Calculated properties

According to HISS, Se_O in monoclinic HfO2 (P2_1/c) (on the O site with 4 Hf neighbours at a mean 2.20 Å, net spin 0 μB at charge +4 and 1 μB at charge +3, in a metastable form at charge +3) (remark: it has rearranged away from the named sites; one charge is never the lowest (negative U); an unsure charge correction) has a total mass-weighted distortion ΔQ (+4/+3) of 4.30 amu^½ Å and a largest atomic displacement between the +4 and +3 charge states of 0.35 Å.
At the DFT-HSE06 level, Ga_Si in low quartz (SiO2) (net spin 2 μB at charge +1 and 1 μB at charge 0, in a metastable form at charge 0) shows a total mass-weighted distortion ΔQ (+1/0) of 2.31 amu^½ Å and a largest atomic displacement between the +1 and 0 charge states of 0.17 Å.
At the DFT-r2SCAN level, Os_Si in beta-Si3N4 (net spin 2 μB at charge -4 and 1 μB at charge -5, in a metastable form at charge -4) (remark: one charge is never the lowest (negative U); an unsure charge correction) shows a total mass-weighted distortion ΔQ (-4/-5) of 1.50 amu^½ Å and a largest atomic displacement between the -4 and -5 charge states of 0.09 Å.
At the DD-r²SCAN level, Se on Si's site next to interstitial O in diamond cubic Si (Fd-3m) (net spin 0 μB at charge +2 and 1 μB at charge +1) shows a total mass-weighted distortion ΔQ (+2/+1) of 0.76 amu^½ Å and a largest atomic displacement between the +2 and +1 charge states of 0.06 Å.